DFT results

Q: What does ωB97M-V//ωB97X-D3(BJ) give for the gas-phase dissociative ionization e⁻ + AlMePh → AlPh⁺ + CH3 + 2 e⁻ (remark: not checked against measurements)?
A: The thermochemical threshold energy at 0 K is 9.34 eV.

Q: What does r²SCAN+rVV10 give for atomic H adsorbed on fluorinated wurtzite ZnO(0001), with 5.6 bridging F per nm² (adsorbate density 0.92 nm^-2) (remark: a self-trapped state could be lower; the gap nearly closes, so it's sensitive to the cell and method; the slab has an unscreened polarization field; a bond of the surface opens)?
A: The net Bader charge on the adsorbate is 0.73 e, the vacuum level shift on adsorption is -0.45 eV and the magnitude of the adsorbate's Hirshfeld spin moment is 0.00 μB.